formula & space group & functional & result \\
\hline
hexagonal Al₉Co₂Ba & P6/mmm & DFT (r2SCAN) & net spin moment 0.00 μB per atom \\
hexagonal AcN & P6₃mc & hybrid DFT (HSE06) & calculated smallest valence-to-conduction band separation at the same k-point 1.51 eV \\